Calculated properties

v2-sregTM run on VTiC (R3m), (11-20) surface, film 6.0 angstroms in thickness finished: DOS within ~0.2 eV of E_F = 0.784 states/eV per atom
HSE06 run on Ga6PAs5 (C2), (100) surface, 6.0 Å film finished: γ_surf = 0.7 J m⁻²
BEEF-vdW run on Sn3Gd (P4/mmm) finished: DOS within ~0.4 eV of E_F = 0.882 states/eV per atom, maximum local spin moment = 6.689 μ_B
r2SCAN+D3(BJ) run on Ag2SbBS4 (Pmn21), neutral B-on-S antisite (site 1 of 3), 32-atom cell, from the pure elements finished: E_form = 3.6 eV
rVV10 run on ordered PtS0.4Se0.6Te (P3m1) finished: DOS within ~0.4 eV of E_F = 0.360 states/eV per atom
r2SCAN run on Ti4CO (I4_1md) finished: unit-cell parameter a = 7.035 angstrom, cell length c = 6.111 angstrom, volumetric mass density = 4.821 g/cm³, mean NN distance = 2.076 angstrom, minimum interatomic distance = 2.063 angstrom
HSE06 run on Ga2NiSc6 (P-62m), neutral Ga antisite on the Sc site (13-fold site), pure-element reservoirs, 27-atom supercell (remark: doubtful: it includes the strain energy of another functional's geometry) finished: E_form = 0.3 eV
AM05 run on Cd2Rb2SSe2 (C2/m) (remark: doubtful: it includes the strain energy of another functional's geometry) finished: heat of formation = -0.9 eV/atom
HISS run on ZrS2Br2 (P-1), 2D sheet, number of layers: 1 finished: theoretical band gap E_g = 3.0 eV
PBEsol run on Al4Ru5Cr (P4/mmm), (110) surface, film 6.3 angstroms in thickness finished: E_vac − E_F = 4.9 eV
r2SCAN run on CdPb2SeTe2 (Imm2) (remark: doubtful: the gap is so narrow that the bands may be crossed or inverted) finished: theoretical minimum vertical band gap = 1.288 eV
AM05 run on La3NPSb (P2_1/m), (110) surface, film 11.5 angstroms in thickness finished: electron affinity χ = 2.5 eV